Calculated properties

HSE06 predicts that a slab model of the (101) surface of Ca5Ag4Zn (about 7 Å thick ({510} on the underlying cubic axes), with Au for the outermost Ag) has a computed band gap of 0.00 eV.